First-principles data

formula	space group	functional	volume per atom [Å³ per atom]
RbMgSb	P4/nmm, No. 129	PET-OMat-S+D3(BJ) (machine-learned potential)	32.9